Calculated properties

Compound; System; Functional; Remark; ΔE relative to the polar Pca2_1 film [meV per formula unit]
antipolar Pbca-HfO₂ with 12.5% of the host cations replaced by yttrium and 3.12% of the oxygen sites left vacant to compensate; film constrained in plane to the (001) net of the polar phase, biaxially strained by -2%, own lowest-energy orientation, alloy modeled by one Hf₂₈Y₄O₆₂ SQS; HSE06 on r²SCAN+rVV10 geometries; not checked against measurements; -39.5
tetragonal (P42/nmc) HfO2 with Ca on 6.25% of the cation sites and compensating vacancies on 3.12% of the O sites; clamped to the polar phase's (001) plane at 0% biaxial strain, in its own lowest orientation, one quasi-random Hf30Ca2O62 cell; r²SCAN+rVV10; "this method missed its lab check; the tetragonal cell is distorted, and is tetragonal only on average"; 2.0
tetragonal (P42/nmc) HfO₂:Sc with Sc at a cation-site fraction of 6.25% and compensating V_O at an O-site fraction of 1.56%; film constrained in plane to the (001) net of the polar phase, biaxially strained by -1%, own lowest-energy orientation, alloy modeled by one Hf₃₀Sc₂O₆₃ SQS; r²SCAN+rVV10; this method missed its lab check; 58.2
Hf₀.₅Zr₀.₅O₂:Ce (12.5 cat%) in the monoclinic P21/c phase; film constrained in plane to the (111) net of the polar phase, biaxially strained by +2%, own lowest-energy orientation, alloy modeled by one Hf₁₄Zr₁₄Ce₄O₆₄ SQS; PBEsol; not checked against measurements; -1.3
monoclinic P21/c HfO₂ co-doped with Al (6.25%) and Nb (6.25%) on the cation sublattice; film constrained in plane to the (001) net of the polar phase, biaxially strained by 0%, own lowest-energy orientation, alloy modeled by one Hf₂₈Al₂Nb₂O₆₄ SQS; r²SCAN; not checked against measurements; -38.5
tetragonal (P42/nmc) HfO₂:Gd with Gd at a cation-site fraction of 12.5% and compensating V_O at an O-site fraction of 3.12%; film constrained in plane to the (111) net of the polar phase, biaxially strained by 0%, own lowest-energy orientation, alloy modeled by one Hf₂₈Gd₄O₆₂ SQS; HSE06 on r²SCAN+rVV10 geometries; "the same calculation in r2SCAN+rVV10 missed its lab check; the tetragonal cell is distorted, and is tetragonal only on average"; -8.0
HfO₂:Ce (12.5 cat%) in the monoclinic P21/c phase; film constrained in plane to the (111) net of the polar phase, biaxially strained by +2%, own lowest-energy orientation, alloy modeled by one Hf₂₈Ce₄O₆₄ SQS; HSE06 on r²SCAN+rVV10 geometries; not checked against measurements; 12.5
polar orthorhombic (Pca21) HfO2 with Sn on 6.25% of the cation sites; clamped to the polar phase's (111) plane at -2% biaxial strain, in its own lowest orientation, one quasi-random Hf30Sn2O64 cell; r²SCAN; not checked against measurements; -0.5
monoclinic ZrO₂ (P21/c); εxx = εyy = +1% referred to the polar phase's (101) plane, this phase's own lowest-energy orientation; LDA; not checked against measurements; 75.4
polar orthorhombic (Pca21) HfO2 with Y on 6.25% of the cation sites and compensating vacancies on 1.56% of the O sites; clamped to the polar phase's (001) plane at +1% biaxial strain, in its own lowest orientation, one quasi-random Hf30Y2O63 cell; LDA; not checked against measurements; -5.4
Hf₀.₅Zr₀.₅O₂ (Pca2₁); film constrained in plane to the (011) net of the polar phase, biaxially strained by +3%, own lowest-energy orientation, alloy modeled by one Hf₁₆Zr₁₆O₆₄ SQS; r²SCAN+rVV10; not checked against measurements; 0.0
tetragonal (P42/nmc) Hf₀.₅Zr₀.₅O₂:Sr with Sr at a cation-site fraction of 6.25% and compensating V_O at an O-site fraction of 3.12%; film constrained in plane to the (001) net of the polar phase, biaxially strained by 0%, own lowest-energy orientation, alloy modeled by one Hf₁₅Zr₁₅Sr₂O₆₂ SQS; HSE06 on r²SCAN+rVV10 geometries; "the same calculation in r2SCAN+rVV10 missed its lab check; the tetragonal cell is distorted, and is tetragonal only on average"; -7.8
monoclinic (P21/c) Hf0.5Zr0.5O2 with La on 6.25% of the cation sites and Ta on 6.25% of the cation sites; clamped to the polar phase's (001) plane at +2% biaxial strain, in its own lowest orientation, one quasi-random Hf14Zr14La2Ta2O64 cell; HSE06 on r²SCAN+rVV10 geometries; not checked against measurements; -78.7
polar Pca2₁ phase of ZrO₂ with 3.12 cat.% Be and compensating vacancies on 1.56% of O sites; film constrained in plane to the (001) net of the polar phase, biaxially strained by 0%, own lowest-energy orientation, alloy modeled by one Zr₃₁BeO₆₃ SQS; PBEsol; not checked against measurements; 0.1
antipolar Pbca-HfO₂ with 6.25% of the host cations replaced by erbium and 1.56% of the oxygen sites left vacant to compensate; film constrained in plane to the (001) net of the polar phase, biaxially strained by 0%, own lowest-energy orientation, alloy modeled by one Hf₃₀Er₂O₆₃ SQS; r²SCAN; not checked against measurements; -12.6
antipolar orthorhombic (Pbca) HfO2 with Be on 3.12% of the cation sites and compensating vacancies on 1.56% of the O sites; clamped to the polar phase's (111) plane at -2% biaxial strain, in its own lowest orientation, one quasi-random Hf31BeO63 cell; HSE06 on r²SCAN+rVV10 geometries; not checked against measurements; -16.1
monoclinic (P21/c) ZrO2 with uncompensated vacancies on 3.12% of the O sites; clamped to the polar phase's (001) plane at +2% biaxial strain, in its own lowest orientation, Zr32O62 cell; r²SCAN; not checked against measurements; -73.3
tetragonal (P42/nmc) Hf0.5Zr0.5O2 with Mg on 6.25% of the cation sites and compensating vacancies on 3.12% of the O sites; clamped to the polar phase's (001) plane at -2% biaxial strain, in its own lowest orientation, one quasi-random Hf15Zr15Mg2O62 cell; r²SCAN; the same calculation in r2SCAN+rVV10 missed its lab check; -3.8
antipolar orthorhombic (Pbca) ZrO2 with uncompensated vacancies on 1.56% of the O sites; clamped to the polar phase's (111) plane at -2% biaxial strain, in its own lowest orientation, Zr32O63 cell; r²SCAN+rVV10; not checked against measurements; -21.7
anion-doped polar o-Hf₀.₅Zr₀.₅O₂ with 3.12% of the anion sites occupied by N and 1.56% of the O sites vacant as charge compensation; film constrained in plane to the (111) net of the polar phase, biaxially strained by +2%, own lowest-energy orientation, alloy modeled by one Hf₁₆Zr₁₆O₆₁N₂ SQS; r²SCAN+rVV10; not checked against measurements; 0.0
antipolar Pbca-ZrO₂ with 12.5% of the host cations replaced by scandium and 3.12% of the oxygen sites left vacant to compensate; film constrained in plane to the (001) net of the polar phase, biaxially strained by +2%, own lowest-energy orientation, alloy modeled by one Zr₂₈Sc₄O₆₂ SQS; r²SCAN; "not checked against measurements; the polar phase is strongly distorted"; -8.9
ferroelectric Pca21-phase Hf₀.₅Zr₀.₅O₂ with uncompensated V_O (3.12% of O sites); film constrained in plane to the (001) net of the polar phase, biaxially strained by -2%, own lowest-energy orientation, alloy modeled by one Hf₁₆Zr₁₆O₆₂ SQS; r²SCAN; not checked against measurements; -20.3
orthorhombic antipolar ZrO₂ (space group No. 61, Pbca) containing cerium on 12.5% of its cation sites; film constrained in plane to the (111) net of the polar phase, biaxially strained by +2%, own lowest-energy orientation, alloy modeled by one Zr₂₈Ce₄O₆₄ SQS; r²SCAN; not checked against measurements; 12.1